{"formula": "Mg11Co2", "sg": "I-43m", "xc": "r2SCAN meta-GGA", "E_f [eV per atom]": 0.09}
{"formula": "SnIn2La8", "sg": "No. 71", "xc": "r2SCAN meta-GGA", "E_f [eV per atom]": -0.41}
{"formula": "KNdP4O12", "sg": "C2/c", "xc": "r2SCAN meta-GGA", "E_f [eV per atom]": -2.65}
{"formula": "GaCu2Ca6", "sg": "No. 71", "xc": "r2SCAN meta-GGA", "E_f [eV per atom]": -0.15}
{"formula": "C22H8F14N2O4", "sg": "No. 2", "xc": "r²SCAN+rVV10", "E_f [eV per atom]": -0.82}
{"formula": "ZrHf15", "sg": "No. 187", "xc": "r2SCAN meta-GGA", "E_f [eV per atom]": 0.00}
{"formula": "Mg2Au8Zn", "sg": "Immm", "xc": "r2SCAN meta-GGA", "E_f [eV per atom]": -0.31}
{"formula": "In2Mg2Ca2Sr", "sg": "No. 166", "xc": "r2SCAN meta-GGA", "E_f [eV per atom]": -0.37}
{"formula": "MnFeB2", "sg": "P21/m", "xc": "r2SCAN meta-GGA", "E_f [eV per atom]": -0.36}
{"formula": "SnPd2Y", "sg": "No. 194", "xc": "r2SCAN meta-GGA", "E_f [eV per atom]": -0.91}
{"formula": "LaEuZr2O7", "sg": "Imma", "xc": "r2SCAN meta-GGA", "E_f [eV per atom]": -3.65}
{"formula": "MoP4O12", "sg": "No. 15", "xc": "r²SCAN+U", "E_f [eV per atom]": -2.26}
{"formula": "NiCrV2", "sg": "No. 123", "xc": "r2SCAN meta-GGA", "E_f [eV per atom]": -0.07}
{"formula": "InY2K3S6", "sg": "No. 12", "xc": "r²SCAN+rVV10", "E_f [eV per atom]": -1.83}
{"formula": "Na2SbO6H5", "sg": "No. 2", "xc": "r2SCAN meta-GGA", "E_f [eV per atom]": -1.41}
{"formula": "V6Mn5Ni", "sg": "Immm", "xc": "r2SCAN meta-GGA", "E_f [eV per atom]": -0.17}
{"formula": "BiY7Se5", "sg": "No. 63", "xc": "r²SCAN+rVV10", "E_f [eV per atom]": -1.75}
{"formula": "C12H10O4S2", "sg": "No. 2", "xc": "r²SCAN+rVV10", "E_f [eV per atom]": -0.26}
{"formula": "Cr2N", "sg": "No. 60", "expt.": "Cr2N (P-31m): formation enthalpy -30.8 kcal/mol (298.15 K, combustion calorimetry)", "xc": "r2SCAN meta-GGA", "E_f [eV per atom]": -0.45}
{"formula": "ZnCu3Y2", "sg": "No. 69", "xc": "r2SCAN meta-GGA", "E_f [eV per atom]": -0.27}
{"formula": "MnSrB2O5", "sg": "No. 61", "xc": "r²SCAN+U", "E_f [eV per atom]": -2.79}
{"formula": "PdMg2Ba", "sg": "No. 63", "xc": "r2SCAN meta-GGA", "E_f [eV per atom]": -0.43}
{"formula": "Ag4TeSe", "sg": "Amm2", "xc": "r2SCAN meta-GGA", "E_f [eV per atom]": -0.09}
{"formula": "CoLaSrO4", "sg": "No. 63", "xc": "r²SCAN+U", "E_f [eV per atom]": -2.71}